Within r2SCAN+rVV10, zinc and tin co-doped GaN, hexagonal BN-like polymorph with planarity enforced, 16.7% and 16.7% of cation sites respectively (fully relaxed, single Ga$_{32}$Zn$_{8}$Sn$_{8}$N$_{48}$ SQS) is found to have an ECN(N) of 3.6 and a mean interatomic distance from N to its bonded neighbors of 1.977 Å.